Au$_2$ZnSnSe$_3$S (Cm) by r2SCAN → calculated smallest direct gap 0.169 eV
LiI (P$\bar{3}$m1), +1% axial strain in the [1$\bar{1}$00] direction by HSE06+D3 → calculated smallest direct gap 5.200 eV, energy relative to the unstrained cell 0.127 meV/atom, uniaxial stress, positive in tension 0.123 GPa; vs measured: unstrained LiI (Fm-3m): band gap 6.0 eV
Al4AsP3 (Pmm2) by HSE06 → calculated smallest direct gap 2.125 eV
K$_2$NbBiO$_6$ (Fm$\bar{3}$m) by vdW-DF2 → calculated smallest direct gap 0.382 eV
Ag$_2$SnGeTe$_4$ (Fmm2) by HSE06 (remark: doubtful) → calculated smallest direct gap 0.584 eV
HgZn$_7$S$_6$Te$_2$ (P3m1) by TPSSh → calculated smallest direct gap 0.804 eV
InAl$_3$Sb$_4$ (I$\bar{4}$2m) by DD-r²SCANH → calculated smallest direct gap 1.846 eV
Ba$_2$LuO$_3$Br (P4/nmm) by HSE06 → calculated smallest direct gap 4.880 eV, hole mass (harmonic mean over directions) 1.349 m_e